DFT results

substitutional Al on the Ni site at the 52.2° Σ75 (3 -4 0)/(2 -11 10) asymmetric grain boundary in CsCl-type NiAl, antisite coverage 3.25 atoms/nm², most stable arrangement identified / RPBE (remark: not checked against measurements) / segregation energy averaged over the antisite atoms (from a substitutional site in bulk NiAl, negative = favourable) -1.27 eV